- W2MoS3Se3, sheet, +1.2% uniaxial strain in its plane, at right angles to a shortest lattice vector: PBEsol (remark: doubtful) CBM depth below vacuum 3.68 eV
- In3AlGa2P3As3 [P31m], +1% biaxial strain in the (0001) plane: PBE strain energy per atom 1.976 meV/atom, average in-plane normal stress (+ tensile, − compressive) 1.245 GPa
- NaLiBa2Sb2 (sodium lithium barium antimonide) [P-62m]: PBE me* 0.26 m_e
- InGaTe2 (indium gallium telluride), nanosheet: r2SCAN (remark: doubtful) IP 5.64 eV
- Sn2Ge2SeTe3 [Cm], +1.6% uniaxial strain parallel to [001]: r2SCAN theoretical band gap 0.50 eV
- 2H-SiC [P63mc], ε_biax = -1.5% in the (0001) plane: PBE theoretical direct gap Eg,dir 4.116 eV; vs measured: unstrained SiC (3C, F-43m): smallest direct gap = 6.0 eV (298 K)
- GdRu2Ge2 (gadolinium ruthenium germanide) [I4/mmm], ε_biax = +1% in the (001) plane: WC near-Fermi-level density of states (DOS, window half-width ≈ 0.2 eV) 0.507 states/eV per atom, spin polarization near the Fermi level -3.24 %, max. atomic spin moment ms 7.190 μ_B
- cubic perovskite FeRbF3: LDA (VWN) (remark: not the ground state) max. atomic spin moment ms 3.443 μ_B; vs measured: ordered moment = 4.6 μB (for Fe)